First-principles data

[DFT (r2SCAN)] Ta2Al2Cu3LaO12 in Pn-3: density = 7.52 g/cm³, energy above competing phases = 67 meV/atom, cohesive energy = 6.20 eV/atom, states at Fermi level = 0.43 per eV per atom
[DFT (r2SCAN)] TlPt4Pr in I4/mmm: density = 15.11 g/cm³, energy above competing phases = 276 meV/atom, states at Fermi level = 0.39 per eV per atom
[DFT (r2SCAN)] GdRhO3 in Pnma: density = 8.76 g/cm³, energy above competing phases = -57 meV/atom, cohesive energy = 5.98 eV/atom
[DFT (r2SCAN)] Sn4Pt9Rh15 in C2/m: density = 14.90 g/cm³, cohesive energy = 5.38 eV/atom, states at Fermi level = 1.011 per eV per atom
[r2SCAN+rVV10] Bi2OSe2 in P4/nmm: density = 8.22 g/cm³, energy above competing phases = 31 meV/atom, cohesive energy = 3.39 eV/atom
[DFT (r2SCAN)] Zn2InO5B in Pbam: density = 5.88 g/cm³, energy above competing phases = 43 meV/atom, cohesive energy = 4.82 eV/atom
[DFT (r2SCAN)] V2O7Se in P212121: density = 2.95 g/cm³, energy above competing phases = 54 meV/atom, cohesive energy = 5.08 eV/atom
[OFR2] Pt4Ir3OsSi4 in P-43m: density = 15.43 g/cm³, states at Fermi level = 0.41 per eV per atom